Computed values

1. CaCeN2 (space group I41/amd): r2SCAN m* of holes parallel to the (001) plane 4.5 m0, c-axis hole effective mass 0.89 m0
2. B5 Ba1 Na1 O9 (space group P21/c): r2SCAN m_h* along b 19 m0, hole mass m_h at 17 degrees from [101] 48 m0